{"formula": "MgLa₂MnO₆", "sg": "R3̄, rhombohedral", "case": "(112̄0)-oriented surface, 8.2 Å thin film", "xc": "PBEsol", "E_vac − E_VBM [eV]": 5.4}